Simulation summary

## spinel CuCr₂S₄
r²SCAN results
magnetic moment: 0.73 μB per atom
measured: saturation moment per atom 0.654 μB (spinel, 4 K)

## La2FeCrO6 (space group P21/c)
r²SCAN+U results
rms displacement along one axis at 0 K (La): 0.033 Å
rms displacement along one axis at 0 K (Fe): 0.037 Å
rms displacement along one axis at 0 K (Cr): 0.035 Å
rms displacement along one axis at 0 K (O): 0.057 Å

## Cs₂ZnI₄ (space group Pnma)
r²SCAN and r²SCAN+rVV10 results
static dielectric constant: 8.2

## Bi2O2(SO4) (space group C2/c), electrons
r²SCAN + SOC results
Seebeck coefficient at 900 K (doping 1e+18 per cm³): -710 μV/K
Seebeck coefficient at 900 K (doping 1e+19 per cm³): -512 μV/K
Seebeck coefficient at 900 K (doping 1e+20 per cm³): -318 μV/K
Seebeck coefficient at 900 K (doping 1e+21 per cm³): -152 μV/K